DFT results

We ran vdW-DF-cx on Be2GeSiAsP3 (P1) (remark: doubtful: it includes the strain energy of another functional's geometry) and found that its energy of mixing ΔE_mix (reference states: Be2GeSiP4 and Be2GeSiAs4, both in space group I-4) is 4.046 meV/atom.